| Formula | Symmetry | Case | experiment | Functional | Remark | Result |
|---|---|---|---|---|---|---|
| ceria (CeO2) | Fm-3m, No. 225 | biaxially strained by -1% in the (111) plane | unstrained CeO2 (Fm-3m): refractive index = 2.18 (at 550 nm); unstrained CeO2 (fluorite, Fm-3m): electronic permittivity = 5.31 | PBEsol | - | lowest Γ-point phonon frequency excluding acoustic modes (imaginary reported as negative) 280.1 cm^-1; orientationally averaged electronic relative permittivity εr,∞ 7.775; long-wavelength index of refraction (isotropic average) 2.788; signed birefringence (nε − nω) -0.044 |
| ordered Ga0.5Al0.5Sb | P3m1, No. 156 | +1% strain applied along the [1-100] axis | - | PET-OMat-S+D3(BJ) (machine-learned potential) | - | lowest Γ-point phonon frequency excluding acoustic modes (imaginary reported as negative) 40.98 cm^-1 |
| calcium bismuth tantalum oxide (Ca2BiTaO6) | I4/m, No. 87 | - | - | SevenNet-0 (machine-learned potential) | - | lowest Γ-point phonon frequency excluding acoustic modes (imaginary reported as negative) -195.4 cm^-1 |
| ordered Ba0.5Ca0.5Sb2 | Pm, No. 6 | - | - | PET-OMAD-S (machine-learned potential) | - | lowest Γ-point phonon frequency excluding acoustic modes (imaginary reported as negative) 45.60 cm^-1 |
| NaAlSi | P4/nmm | - | - | PBEsol | - | lowest Γ-point phonon frequency excluding acoustic modes (imaginary reported as negative) 108.3 cm^-1 |
| hafnium palladium silicide (HfPdSi) | Pnma, No. 62 | external pressure of 15 GPa | - | PET-MAD-S 1.6+D3(BJ) (machine-learned potential) | - | lowest Γ-point phonon frequency excluding acoustic modes (imaginary reported as negative) 123.4 cm^-1 |
| intermetallic MoCo | P4/mmm, No. 123 | - | - | PBE | - | lowest Γ-point phonon frequency excluding acoustic modes (imaginary reported as negative) 172.1 cm^-1 |
| PtCuAl | Imma | - | - | EAM (force field) | doubtful: it relaxed to a cell whose proportions differ from the given one's by over 8% | lowest Γ-point phonon frequency excluding acoustic modes (imaginary reported as negative) -47.55 cm^-1 |
| calcium manganese nickel phosphide (CaMnNiP2) | I-4m2, No. 119 | - | - | SevenNet-0 (machine-learned potential) | doubtful: it relaxed to a cell whose proportions differ from the given one's by over 8% | lowest Γ-point phonon frequency excluding acoustic modes (imaginary reported as negative) 162.9 cm^-1 |
| half-Heusler ScAuSn | - | +1.5% strain applied along the [001] axis | - | r2SCAN | - | lowest Γ-point phonon frequency excluding acoustic modes (imaginary reported as negative) 148.0 cm^-1 |
| Na2Cd3Te4 | P-43m | - | - | PET-OMAD-S (machine-learned potential) | - | lowest Γ-point phonon frequency excluding acoustic modes (imaginary reported as negative) 35.98 cm^-1 |
| GeSSe | - | 2D sheet, ε_biax = +3% in plane | - | PBEsol | - | lowest Γ-point phonon frequency excluding acoustic modes (imaginary reported as negative) 130.9 cm^-1 |